First-principles data

Ba1 Ge1 In4 Si2 [#123], cell parameters taken from BaMg₄GeSi₂
functional: HSE06
density of states N(E) averaged over approximately EF ± 0.2 eV: 0.473 states/eV per atom

ZrVNi2Ge4 [P4mm], on the lattice of ZrTiNi2Ge4
functional: r2SCAN+rVV10
density of states N(E) averaged over approximately EF ± 0.2 eV: 0.503 states/eV per atom
electron spin polarization in an energy window around EF: -26.05 %
maximum site-projected spin moment: 1.120 Bohr magnetons

Al1 As3 B4 N2 [#160]
functional: r2SCAN+SOC
density of states N(E) averaged over approximately EF ± 0.2 eV: 0.037 states/eV per atom

Mo2 P3 [#187]
functional: OFR2
density of states N(E) averaged over approximately EF ± 0.2 eV: 0.220 states/eV per atom

SrAgIn [Imm2]
functional: PBEsol
density of states N(E) averaged over approximately EF ± 0.2 eV: 0.550 states/eV per atom
shear modulus (VRH average): 20.27 GPa
modulus of elasticity (Hill average): 53.11 GPa
Poisson's ratio (Voigt–Reuss–Hill average): 0.310
polycrystalline longitudinal sound velocity: 3.370 km/s
vt (polycrystal): 1.768 km/s

In1 Pd1 Ti1 Zn1 [#216]
functional: r2SCAN+D3(BJ)-ATM+SOC
density of states N(E) averaged over approximately EF ± 0.2 eV: 0.496 states/eV per atom
average Fermi velocity: 4.121 10⁵ m/s

ZrCu2Ni2Ga [Imm2], +1% biaxial strain in the (001) plane, other dimensions held
functional: r2SCAN+SOC
density of states N(E) averaged over approximately EF ± 0.2 eV: 0.703 states/eV per atom

Al3 Ir2 Rh1 [#65]
functional: HSE06
density of states N(E) averaged over approximately EF ± 0.2 eV: 0.144 states/eV per atom

Ag1 Au1 Sn1 [#107]
functional: r²SCAN
remark: doubtful: the k-mesh, or the interpolation on it, may be too coarse
density of states N(E) averaged over approximately EF ± 0.2 eV: 0.311 states/eV per atom
average Fermi velocity: 9.971 10⁵ m/s

Hf3TiSn2 [Fmm2], on the lattice of Hf3TiGe2
functional: PBEsol
remark: doubtful
density of states N(E) averaged over approximately EF ± 0.2 eV: 0.304 states/eV per atom

VSn2S3Se3 [R3]
functional: LDA
density of states N(E) averaged over approximately EF ± 0.2 eV: 0.307 states/eV per atom

T′-La₂CuO₄ [#139], (110)-plane biaxial strain: +1%
functional: r²SCAN
density of states N(E) averaged over approximately EF ± 0.2 eV: 0.108 states/eV per atom
total energy per atom referenced to zero strain: 2.570 meV atom⁻¹
average in-plane stress (tensile positive): 2.823 GPa